{"compound": "B4 zinc oxide", "system": "Ca-on-Zn substitution (CaZn), neutral charge state", "method": "HSE06", "on-site force constant of Ca (softest direction) [eV/Å²]": 10.8, "on-site force constant of Ca (intermediate direction) [eV/Å²]": 13.2, "on-site force constant of Ca (stiffest direction) [eV/Å²]": 13.2}
{"compound": "zinc-blende Ge0.5Si0.5", "system": "Ca-on-Si substitution (CaSi), ordered configuration, neutral defect, Ca displaced from the lattice site on relaxation", "method": "PBEsol", "remark": "rough, as its electronic state depends on the k-points; rough, as an atom is too loosely held to be harmonic; rough, as it relaxed to another structure than r2SCAN's; that move may be an artifact of one k-point; rough, as its distortion may be an artifact of one k-point; sensitive to a small gap between the defect's levels", "on-site force constant of Ca (softest direction) [eV/Å²]": 2.7, "on-site force constant of Ca (intermediate direction) [eV/Å²]": 3.2, "on-site force constant of Ca (stiffest direction) [eV/Å²]": 8.1}
{"compound": "carbon (C)", "space_group": "#227", "system": "substitutional Ca dopant (CaC), charge state -2", "method": "PBEsol", "remark": "from a small supercell, whose images affect the defect strongly", "on-site force constant of Ca (in any direction) [eV/Å²]": 27.8}